[r²SCAN] WIrO6 in No. 123, [001] axis strained uniaxially by +1.2%: V/N = 13.7 Å³ per atom
[PET-OMat-S (machine-learned potential)] InGa2P2Sb in No. 44, lattice parameters set to InGa2As2Sb values: B0 = 36 GPa
[GGA-PBEsol] Pt2GeSi in P21/m: V/N = 15.6 Å³ per atom
[GGA-PBE] HfZrNi6 in No. 187: formation energy from the elements = -0.49 eV atom⁻¹
[GGA-PBEsol] NbVO5 in Cm, -1.5% biaxial strain in the (001) plane (remark: doubtful): hole effective mass mh* harmonically averaged over directions = 2.462 m0
[HSE] ScIn3N4 in No. 221, under biaxial strain of -4.5% in the (001) plane: calculated lowest direct band-gap energy E_dir = 2.385 eV
[HSE06@PBE] MoSSe, nanosheet, under an in-plane biaxial strain of -1.5%: calculated lowest direct band-gap energy E_dir = 2.091 eV
[GFN1-xTB (tight binding)] W2Se3S, nanosheet, under an in-plane biaxial strain of +2.4%: calculated lowest direct band-gap energy E_dir = 1.723 eV